Computed values

* CuAu-I ordered In₀.₅Ga₀.₅As [#115], Sn_In–Zn_Ga complex, In and Ga in alternate (001) planes (the real alloy is mostly random), charge 0, atom: Sn with 4 As at 2.60 to 2.63 Å, part of the defect: PBEsol ΔSCF on r²SCAN geometries (remark: such values missed their lab check, which had only other elements; one k-point can split like atoms by about 0.3 eV) core-level Sn 3d binding-energy shift (relative to Sn on In's site at charge +1) -0.24 eV
* Pd(111) surface carrying 7.6 adsorbed fluorine atoms per nm², with no termination before adsorption, cell area 0.79 nm²: rev-vdW-DF2//r²SCAN+rVV10 (remark: a rebuilt layer, which a real surface needn't reach; its electronic state is in doubt; r2SCAN+rVV10 missed its lab check on level shifts; r2SCAN+rVV10's magnetism here may be an artefact) work function 6.71 eV, change in work function from the unmodified surface 1.21 eV